First-principles data

When Ba2Zn3 (Immm) is calculated with r2SCAN+rVV10, the net moment is 0.00 μB/atom.
When HgCd2Se2S (P3m1) is calculated with HSE06, the net moment is 0.00 μB/atom.
We ran r²SCAN on NiIrGe2 (Pmn2_1) and found that its net moment is 0.00 μB/atom.
We ran r²SCAN on MgV4O10 (P2_1/m) and found that its net moment is 0.00 μB/atom.
When La12NbSb3O28 (C2/m) is calculated with r2SCANh, the net moment is 0.00 μB/atom.
We ran HSE06 on Sr3CaN2I2 (Cm) and found that its net moment is 0.00 μB/atom.
When Mn5Si (C2/m) is calculated with r²SCAN, the net moment is 0.00 μB/atom.
When Pd2TlTe (P-6m2) is calculated with r2SCAN+rVV10, the net moment is 0.00 μB/atom.
We ran r2SCANh on Ca7GeTa12O38 (R3) and found that its net moment is 0.00 μB/atom.
When K2CuTaO4 (P4/mmm) is calculated with r²SCAN, the net moment is 0.00 μB/atom.
When Ta2Te (P4/nmm) is calculated with vdW-DF-cx, the net moment is 0.00 μB/atom.
When HgCd4Te5 (I-4) is calculated with r²SCAN, the net moment is 0.00 μB/atom.
When PbCeV2O8 (I-4m2) is calculated with r2SCAN+U, the net moment is 0.00 μB/atom.
We ran HSE06 on chalcopyrite CdGeP2 (I-42d) and found that its net moment is 0.00 μB/atom.
When La4Sb3 (I-43d) is calculated with PBEsol, the net moment is 0.00 μB/atom.
We ran HSE06 on CdZnGe2As4 (I-4) and found that its net moment is 0.00 μB/atom.
When Pb2MnTeO6 (Fm-3m) is calculated with r2SCAN+U, the net moment is 0.00 μB/atom.
When Cu3Ag4 (I4/mmm) is calculated with r2SCAN+rVV10, the net moment is 0.00 μB/atom.
We ran r²SCAN on Rh2Sn (Pnma) (remark: the magnetic order is undecided) and found that its net moment is 0.11 μB/atom.
We ran r2SCAN+rVV10 on LiSn4Te5 (I4/mmm) and found that its net moment is 0.00 μB/atom.
When ZnS2O6F2 (P-3) is calculated with r²SCAN, the net moment is 0.00 μB/atom.
When HgGa4Sb4Te (R3m) is calculated with r²SCAN, the net moment is 0.00 μB/atom.
When AgBSe2 (I-42d) is calculated with HSE06, the net moment is 0.00 μB/atom.
When Ti3Ag2 (I4/mmm) is calculated with r²SCAN, the net moment is 0.00 μB/atom.